Compound; Symmetry; Case; Functional; Remark; Result
Tb4Pt3Cu; Pm; -; r²SCAN; 4f moments left out; net spin moment 0.00 μB per atom
Pb6GeO8; F-43m; -; r²SCAN+rVV10; -; bulk modulus B 36 GPa
HgC4N2H14Br4; P21/c; -; r²SCAN+D4; -; net spin moment 0.00 μB per atom
CaNi2P2; I4/mmm; (116) surface, no spin; r²SCAN; -; surface energy γ 1.07 J m⁻²